NaBaAsO4 in P3m1 by DFT-r2SCAN → effective mass of holes in the a–b plane 1.9 m0
KH2PO4 in P-1 by DFT-r2SCAN → effective hole mass 2° away from the [110] direction 6.1 m0, effective hole mass 25° away from the [1−1−1] direction 27 m0
C8H4Br6 in C2/c by r2SCAN+rVV10 → mh* (11° from a*) 2.5 m0, effective mass of holes at 11° to the c-axis 4.6 m0, m*h,b 6.8 m0
Ba3MnNb2O9 in P-3m1 by r2SCAN+U → effective mass of holes in the a–b plane 1.4 m0, hole effective mass along the c axis 1.9 m0
CsCuZnS2 in Cmme by r2SCAN+rVV10 → effective mass of holes in the a direction 0.76 m0, m*h,b 3.2 m0, hole effective mass along the c axis 6.0 m0
Mn3O2(BO3) in Pbam by r2SCAN+U → m*h,b 6.8 m0, effective mass of holes in the a direction 12 m0, hole effective mass along the c axis 26 m0
NaScCrCl6 in C2/c by r2SCAN+U+rVV10 → mh at 14° to [100] 49 m0
AgCdGaF6 in P-31c by DFT-r2SCAN → effective mass of holes in the a–b plane 6.7 m0, hole effective mass along the c axis 5.6 m0
Li2LaPrO2Se2 in P4mm by DFT-r2SCAN → effective mass of holes in the a–b plane 0.72 m0, hole effective mass along the c axis 1.7 m0
KLiGa2H8 in R-3 by DFT-r2SCAN → effective mass of holes in the a–b plane 1.8 m0, hole effective mass along the c axis 1.3 m0
In2WO6 in P212121 by DFT-r2SCAN → effective mass of holes in the a direction 4.6 m0, m*h,b 7.9 m0, hole effective mass along the c axis 21 m0
LaBN2 in P-1 by DFT-r2SCAN → hole effective mass at 14° from the normal to the ab plane 1.2 m0, hole effective mass mh* at 26° from [010] 2.1 m0, mh* (26° from a*) 2.8 m0
BiFe2SnO6 in P1 by r2SCAN+U → effective hole mass 3° away from the [101] direction 5.9 m0, effective hole mass 18° away from the [11−1] direction 14 m0
Na2(HF2)F2 in P2/m by DFT-r2SCAN → m*h,b 7.3 m0, mh at 13° to [100] 15 m0
Ba2EuCl7 in P21/c by r2SCAN+rVV10 → mh* (2° from a*) 8.1 m0
Y[B(OH)4](SO4)·2H2O in P-1 by r2SCAN+rVV10 → effective hole mass 10° away from the [1−10] direction 3.8 m0, effective hole mass 19° away from the [110] direction 6.4 m0, hole effective mass at 8° from the normal to the ab plane 34 m0